rev-vdW-DF2 run on W(CH3NCH2)(N(CH3)2) adsorbed on Si-terminated tetragonal WSi2(112) finished: shortest interfacial W–Si bond, adsorbate W to surface Si = 2.50 Å, shortest bond from adsorbate W to surface W = 3.08 Å, shortest interfacial C–Si bond, adsorbate C to surface Si = 1.93 Å, shortest interfacial N–Si bond, adsorbate N to surface Si = 1.86 Å, longest W–N bond in the adsorbed species = 2.25 Å, longest C–N bond in the adsorbed species = 1.48 Å